Computed values

Ru4FeAl5 intermetallic [P4/mmm], neutral Al-on-Ru antisite (8-fold site), simulation box of 40 atoms by PBEsol+DMFT -> largest paramagnetic-state d-shell local moment at long times 2.202 μ_B, instantaneous d-shell moment (maximum over sites) 2.489 μ_B
ScTi4In5 intermetallic [P4/mmm], (110)-oriented surface, 8.5 Å thick layer by PBEsol+DMFT -> largest paramagnetic-state d-shell local moment at long times 0.624 μ_B, instantaneous d-shell moment (maximum over sites) 1.774 μ_B, quasiparticle mass enhancement 1/Z 1.569
Ta2MnCo intermetallic [P4/mmm] by PBEsol+DMFT -> largest paramagnetic-state d-shell local moment at long times 0.884 μ_B, instantaneous d-shell moment (maximum over sites) 1.793 μ_B
Hf2VAuC (hafnium vanadium gold carbide) [P4/mmm], neutral vanadium vacancy defect, simulation box of 30 atoms by PBEsol+DMFT -> largest paramagnetic-state d-shell local moment at long times 1.279 μ_B, instantaneous d-shell moment (maximum over sites) 2.140 μ_B
Ir2Co intermetallic [C2/m] by PBEsol+DMFT -> largest paramagnetic-state d-shell local moment at long times 0.671 μ_B, instantaneous d-shell moment (maximum over sites) 1.623 μ_B, quasiparticle mass enhancement 1/Z 1.617
WFe4Zn intermetallic [F-43m], neutral Fe vacancy defect, simulation box of 24 atoms by PBEsol+DMFT -> largest paramagnetic-state d-shell local moment at long times 1.129 μ_B, instantaneous d-shell moment (maximum over sites) 2.077 μ_B
L12 Fe3Ga, Zr substituting for Ga, 1 out of 8 by PBEsol+DMFT -> largest paramagnetic-state d-shell local moment at long times 1.687 μ_B, instantaneous d-shell moment (maximum over sites) 2.268 μ_B
Ca2FeWO6 [R3], Nb substituting for W, 1 in 4 by PBEsol+DMFT -> largest paramagnetic-state d-shell local moment at long times 4.733 μ_B, instantaneous d-shell moment (maximum over sites) 4.760 μ_B
Co4MnAlGa2 [P4/mmm] by PBEsol+DMFT -> largest paramagnetic-state d-shell local moment at long times 3.377 μ_B, instantaneous d-shell moment (maximum over sites) 3.570 μ_B
Co6Fe3AlIn2 intermetallic [Immm] by PBEsol+DMFT -> largest paramagnetic-state d-shell local moment at long times 2.637 μ_B, instantaneous d-shell moment (maximum over sites) 2.823 μ_B
MnFe5PtPd intermetallic [Amm2], Ag substituting for Pd, 1 out of 4 by PBEsol+DMFT -> largest paramagnetic-state d-shell local moment at long times 3.702 μ_B, instantaneous d-shell moment (maximum over sites) 3.833 μ_B
Na2FeBr4 (sodium iron bromide) [Cmmm] by PBEsol+DMFT -> largest paramagnetic-state d-shell local moment at long times 3.893 μ_B, instantaneous d-shell moment (maximum over sites) 3.907 μ_B